With r2SCAN+rVV10, we obtain for Y2ScTe2 (yttrium scandium telluride) (space group P4/mbm) a per-atom electron population of the occupied Te(5p) states of 4.4 and a barycentre of the filled part of the Te 5p band referenced to the Fermi energy of -4.60 eV.
Calculations on Ta4Pt5Zn intermetallic (space group P4/mmm) with r²SCAN yield a per-atom electron population of the occupied Ta(5d) states of 4.0, a barycentre of the filled part of the Ta 5d band referenced to the Fermi energy of -2.88 eV, a per-atom electron population of the occupied Pt(5d) states of 8.9, a barycentre of the filled part of the Pt 5d band referenced to the Fermi energy of -4.36 eV, a per-atom electron population of the occupied Zn(3d) states of 10 and a barycentre of the filled part of the Zn 3d band referenced to the Fermi energy of -7.70 eV.
With r²SCAN, we obtain for Zr2NiP (zirconium nickel phosphide) (space group Amm2) a per-atom electron population of the occupied Zr(4d) states of 3.1, a barycentre of the filled part of the Zr 4d band referenced to the Fermi energy of -2.18 eV, a per-atom electron population of the occupied Ni(3d) states of 8.8, a barycentre of the filled part of the Ni 3d band referenced to the Fermi energy of -2.25 eV, a per-atom electron population of the occupied P(3p) states of 3.8 and a barycentre of the filled part of the P 3p band referenced to the Fermi energy of -4.40 eV.
With r²SCAN, we obtain for LaGa2 intermetallic (space group I4_1/amd) a per-atom electron population of the occupied La(5d) states of 2.0, a barycentre of the filled part of the La 5d band referenced to the Fermi energy of -1.68 eV, a per-atom electron population of the occupied La(4f) states of 0.1, a barycentre of the filled part of the La 4f band referenced to the Fermi energy of -1.34 eV, a per-atom electron population of the occupied Ga(4s) states of 1.0 and a barycentre of the filled part of the Ga 4s band referenced to the Fermi energy of -6.51 eV.